When Ni$_4$Zn$_3$Te (P4/nmm) is calculated with r²SCAN, the cell volume per atom is 14.3 Å3/atom. We ran r²SCAN on CaMg$_3$AlO$_4$N (R3m) and found that its cell volume per atom is 10.0 Å3/atom. We ran HSEsol on Mg14Cd6Zn14SnSe35 (Cm) and found that its cell volume per atom is 24.9 Å3/atom. When Zn$_{30}$OTe$_{24}$S$_5$ (P1) is calculated with HSEsol, the cell volume per atom is 25.6 Å3/atom. When Ba$_3$ZnOs$_2$O$_9$ (P-3m1) is calculated with r²SCAN, the cell volume per atom is 13.2 Å3/atom. When Sc$_2$ZrN$_3$ (P-3m1) is calculated with r²SCAN, the cell volume per atom is 11.6 Å3/atom. When Bi$_2$In$_7$Se$_{12}$ (R-3m) (without spin polarization) is calculated with r2SCAN+rVV10, the cell volume per atom is 28.8 Å3/atom. We ran HSE06 on Rb$_2$Ta$_2$WTeO$_{12}$ (C2/m) and found that its cell volume per atom is 15.2 Å3/atom.